Calculated properties

We ran DFT-PBE on Li4Ni9B6 [C222, no. 21] and found that its calculated band gap is 0.0 eV.